We ran SOGGA on FeO2I (C2/m) and found that its theoretical E_g is 0.00 eV.